Simulation summary

## Ti diffusion along the Σ5 (310)[001] symmetric tilt grain boundary in fcc Ir
RPBE results
remark: the same calculation in r2SCAN missed its lab check; may depend on the cell's width
energy barrier for Ti interstitial or interstitialcy migration along [1-30]: 0.98 eV